DFT (LDA) gives a 2D sheet of ordered In₀.₅Ga₀.₅Se (R3m, rhombohedral) (4 layers) (remark: doubtful) an electron affinity χ of 5.39 eV.
DFT (LDA) gives a 2D sheet of ordered MoS₁.₅Te₀.₂₅Se₀.₂₅ (remark: doubtful) an electron affinity χ of 4.55 eV.
DFT-PBE gives a 2D sheet of WTe₂ (under -0.75% of biaxial strain in its plane) an electron affinity χ of 3.45 eV.
DFT (LDA) predicts that a 2D sheet of Mg₂ZnCl₆ has an electron affinity χ of 3.19 eV.
rev-vdW-DF2 gives a 2D sheet of LuTlPI (R3m, rhombohedral) (1 layer) (remark: doubtful) an electron affinity χ of 3.33 eV.
vdW-DF-cx gives a B₃NP₂(100) slab (Imm2, orthorhombic) (7.5 Å film) an electron affinity χ of 4.76 eV.
As measured, GaP (F-43m) has an electron affinity of 3.7 eV. HSE06@PBE gives the (10-10) surface of wurtzite GaP (P63mc) (13.4 Å film) an electron affinity χ of 3.60 eV.
As measured, InN (P63mc) has an electron affinity of 5.8 eV. DFT-r2SCAN predicts that a hexagonal InN(112̄0) slab (5.4 Å film) has an electron affinity χ of 4.76 eV.
rev-vdW-DF2 predicts that a Cd₃S₂Te(112̄0) slab (P3̄m1, trigonal) (8.0 Å film) has an electron affinity χ of 4.87 eV.
DFT-PBE predicts that the (111) surface of Cs2SnI6 (Fm-3m) (20.9 Å film) has an electron affinity χ of 5.31 eV.
RPBE gives a LiNbO3-type LiTaO₃(112̄0) slab (10.3 Å film) an electron affinity χ of 3.03 eV.
DFT-PBEsol predicts that the (0001) surface of GdCl3 (P63/m) (6.1 Å film) has an electron affinity χ of 5.32 eV.